DFT results

| crystal | symmetry | system | theory | remark | result | lab value |
|---|---|---|---|---|---|---|
| zircon-type yttrium orthovanadate | - | - | r²SCAN | doubtful | hole effective mass (harmonic mean over directions) 4.208 m_0 | - |
| NiCuSn2 | Pmma | - | rev-vdW-DF2 | - | near-Fermi-level density of states (DOS, window half-width ≈ 0.4 eV) 0.483 states/eV per atom | - |
| LaIr₂O₆ | P3̄1m | - | HSE | doubtful | calculated E_gap 0.35 eV | - |
| CuAlTe2 | I-42d | Ge substituting for Al, 1 in 8 | HSE | - | calculated width of the largest electronic gap close to EF 0.894 eV; calculated energy of the lowest unoccupied state relative to the highest occupied state 0.000 eV | undoped CuAlTe2 (chalcopyrite, I-42d): band gap 2.06 eV (300 K) |